Calculated properties

Rb2LiAsO4 in #36 by r2SCAN => number of 4p electrons per rubidium atom in filled states 6.0, occupied Rb 4p band centre relative to the VBM -8.94 eV, number of 4s electrons per arsenic atom in filled states 0.5, occupied As 4s band centre relative to the VBM -7.24 eV, number of 4p electrons per arsenic atom in filled states 1.2, occupied As 4p band centre relative to the VBM -3.81 eV
LiAcVN3 in #63 by r2SCAN => density-of-states mass of conduction electrons 0.68 m_0, effective density of states at the conduction band edge at 300 K 1.4e+19 cm^-3, gap to the next-higher conduction band 1.29 eV, hole effective mass mh* 0.66 m_0, density-of-states mass md* for holes 1.3 m_0, effective density of states in the valence band at 300 K 3.9e+19 cm^-3
Mg2MnO4 in #65 by HSE06 => computed bandgap energy 4.08 eV
V4MoMn in #123 by r2SCAN => ρλ product along the least favorable axis 29.4 ×10⁻¹⁶ Ω m²
YPt3Cu2 in #191 by r2SCAN => D(EF) with spin-orbit interaction 0.51 per eV per atom, cohesive energy including spin-orbit coupling 5.20 eV per atom
Cs2Pu3O6 in #12 by r2SCAN+U => zz component of the Cs electric-field-gradient tensor in its principal axis system -16.6 ×10²¹ V/m², cesium electric field gradient (EFG) asymmetry parameter 0.02, abs(CQ) for Cs 1.37 MHz, highest-frequency Cs NQR line 0.294 MHz
Y12Zn6Sn in Im-3 by r2SCAN => number of 5p electrons per tin atom in filled states 3.4, band center ε_5p − EF of occupied Sn states -2.43 eV
Li4(O2)3 in #9 by r2SCAN => nearest-neighbour O–O distance 1.31 Å, shortest Li–O bond length 1.94 Å
BaSrGaSi in #38 by r2SCAN => Ba 5d PDOS at EF (states/eV/Ba atom) 0.37, Sr 4d PDOS at EF (states/eV/Sr atom) 0.45, Ga 4s PDOS at EF (states/eV/Ga atom) 0.013, Ga 4p PDOS at EF (states/eV/Ga atom) 0.61, Si 3p PDOS at EF (states/eV/Si atom) 0.24
La6IrZn5 in #65 by r2SCAN => real part ε1 of the complex permittivity for 633 nm light -3.1, optical dielectric constant (imaginary part, 633 nm) 23
Ag3MoBr8 in #21 by r2SCAN+U+rVV10 => atomic volume 27.6 Å³ per atom
La4Pd2In5 in P2/m by r2SCAN => La 5d PDOS at EF (states/eV/La atom) 0.86, La 4f PDOS at EF (states/eV/La atom) 0.098, Pd 4d PDOS at EF (states/eV/Pd atom) 0.10, In 5s PDOS at EF (states/eV/In atom) 0.040, In 5p PDOS at EF (states/eV/In atom) 0.47